Computed values

gaseous InI3 | PBE0-D3(BJ) | In-I internuclear separation (center-ligand) 2.639 Å | q$_{IAO}$ of the central In 0.48 e | atoms-in-molecules (AIM) charge of the central In atom 1.14 e
gaseous InI⁻, doublet, anion of: indium monoiodide | ωB97X-D3(BJ) | interatomic distance d(In-I) 2.866 Å